{"compound": "Ba2AgO3", "space_group": "Immm", "method": "DFT-r2SCAN", "largest atom-resolved magnetic moment [μ_B]": 0.13, "magnetization [T]": 0.00, "energy by which FM order is favored over the best competing order [meV per magnetic atom]": -8}
{"compound": "Rb3Cu4F12", "space_group": "I4mm", "method": "DFT-r2SCAN", "remark": "the magnetic order is undecided", "largest atom-resolved magnetic moment [μ_B]": 1.06, "magnetization [T]": 0.22, "absolute DOS spin polarization at EF [%]": 100, "energy by which FM order is favored over the best competing order [meV per magnetic atom]": 0.0}